First-principles data

With RPBE//rev-vdW-DF2, we obtain for Rh(CH2CHCH2)3 adsorbed on Rh(111) precovered with 1.9 CH2CHCH2 per nm² (1.57 nm² cell) (remark: the same calculation in rev-vdW-DF2 missed its lab check on clean surfaces; it may split as it lands; it binds differently on the clean surface) a shift in adsorption energy vs. the clean surface (positive if weaker) of 0.26 eV.

With HSE06 on r²SCAN geometries, we obtain for a Zn atom (bonded to 5 O; 3.99 Å from the defect) at an O vacancy holding one H (charge +1; as H on metal; the missing O was bonded to 3 In and 1 Zn; nearest metals Zn at 1.9 Å, In at 2.2 Å, In at 2.6 Å, In at 2.7 Å and Zn at 2.7 Å) in amorphous In-Zn oxide (In:Zn = 1:1) (remark: such values missed their lab check; a learned potential made the glass) a ⁶⁷Zn quadrupolar coupling constant C_Q of 23.1 MHz.

Calculations on a 6-atom Rh cluster on a free monolayer of MoS2, with one top S in 16 missing (lowest form found, unreacted with the surface) with rev-vdW-DF2 (remark: the same calculation in r2SCAN+rVV10 missed its lab check; each separated part has a vacancy of its own; rests on an intact structure that is metastable against reacting with the surface; the program warned about an electronic state) yield an energy released per atom when isolated adatoms aggregate into the cluster (positive if exothermic) of -0.53 eV, an E$_{detach}$ (one atom to an isolated adatom) of -0.38 eV, a fragmentation energy into adsorbed clusters of 4 and 2 atoms of -0.21 eV and a fragmentation energy into adsorbed clusters of 3 and 3 atoms of -1.01 eV.

With HSE06 hybrid DFT, we obtain for vacant O site in amorphous In–Ga–Zn oxide (In:Ga:Zn = 1:1:4) (156-atom model no. 4) (remark: a learned potential made the glass; not checked against measurements; the highest saddle's energy is only estimated) an activation energy for long-range migration out of the deepest trap site, charge +2 of 1.62 eV.

With DFT (PBEsol), we obtain for Si on Pd's site paired with one Pd vacancy in Pd2Si in P-62m (remark: the same calculation in r2SCAN missed its lab check on diffusion in compounds; its lowest form is 2 × Pd vacancy plus Si interstitial; a lower path may exist; may not be converged with the cell's size; the crystal distorts easily, so it may depend on the cell) an activation energy for diffusion in the basal plane (formation + migration), stoichiometric crystal at 300 °C of 3.99 eV.

Calculations on electron-impact ion-pair formation from gas-phase WH$_{2}$F giving WHF⁺ and H⁻ with ωB97M-V//ωB97X-D3(BJ) (remark: not checked against measurements) yield a thermochemical onset at 0 K of 10.57 eV.

Calculations on Mo$_{3}$Si-on-Mo$_{3}$Si(110) thermal ALD (Si-terminated starting surface, Mo(C$_{6}$H$_{6}$)$_{2}$ pulse then SiH$_{3}$N(CH$_{3}$)$_{2}$ pulse) (doses: 10 Pa for 2 s then 100 Pa for 10 s, with 5 s purges) with a mean-field microkinetic model on rev-vdW-DF2 (worse than guessing on published processes) (remark: this model missed its lab check; the model has no sink for the precursor's carbon, so any that stays limits growth; no growth of Mo3Si, with solid SiC favoured; that may be false, as this functional puts deposition too far uphill; not yet steady) yield a net GPC (Mo, 200 °C) of 0.00 atoms/nm² and a net GPC (Si, 200 °C) of 0.0063 atoms/nm².

With r²SCAN+rVV10, we obtain for the reaction O-H* + O-GaEt2* → (O)2GaEt* + C2H6 (later ligand exchange; following O-H* + GaEt3 → O-GaEt2* + C2H6; the grafted Ga is bonded to one O and one OH of the surface) on α-phase Al$_{2}$O$_{3}$(0001) surface after hydroxylation, with an areal density of bridging OH of 15.3 nm⁻² (lateral cell area of 1.37 nm²) (remark: not checked against measurements) a reaction energy to the separated products of -0.26 eV, an energy of reaction to the separated products, best of the sites examined of -0.83 eV, a ΔE$_{rxn}$ (adsorbed products, before desorption) of -0.57 eV and a desorption energy E$_{des}$ (gaseous product) of 0.31 eV.

With LAK on r²SCAN geometries, we obtain for an O atom (bonded to 1 In, 1 Ga and 1 Zn; 3.98 Å from the defect) at interstitial H (charge +1; as a hydroxyl; nearest metals Ga at 2.3 Å, Zn at 2.6 Å, In at 2.6 Å, Zn at 3.1 Å and Zn at 3.4 Å) in amorphous InGaZnO4 of low density (5.24 g/cm³) (remark: such values missed their lab check; a learned potential made the glass) a ¹⁷O QCC (C_Q) of 3.82 MHz.

With r²SCAN+rVV10, we obtain for the reaction O-H* + Hf(NEtMe)4 → O-Hf(NEtMe)3* + HNEtMe (first ligand exchange) on hydroxylated monoclinic ZrO2(001), with 7.5 bridging OH per nm² (lateral cell size 1.07 nm²) (remark: crowded by its periodic images) a TS bond length of the new H-N bond of 1.38 Å, a TS bond length of the new Hf-O bond of 2.14 Å, a TS bond length of the scissile O-H bond of 1.15 Å, a TS bond length of the scissile Hf-N bond of 2.19 Å and a TS imaginary frequency (lower bound) of 426 cm⁻¹.

With PBE0-D3(BJ)//ωB97X-D3(BJ), we obtain for the electron-induced loss of a singly charged oxygen cation from gas-phase HSO$_{2}$ leaving neutral S(O)H and 2 free electrons (remark: not checked against measurements) a thermochemical onset at 0 K of 17.64 eV.

With r²SCAN + harmonic transition-state theory, we obtain for one additional O atom incorporated in an amorphous Ru$_{70}$Ta$_{30}$ matrix (averaged over the simulated samples, no tunneling contribution) (remark: not checked against measurements; a most stable site has a host atom moved to another place, and a lower one may have been missed; for H in metallic glasses such barriers are mostly above the measured ones; a learned potential made the glass; may be off by several orders of magnitude) a log10 of the diffusion coefficient in m²/s at 25 °C of -39.9, a log10 of the diffusion coefficient in m²/s at 100 °C of -33.2 and a log10 of the diffusion coefficient in m²/s at 400 °C of -21.4.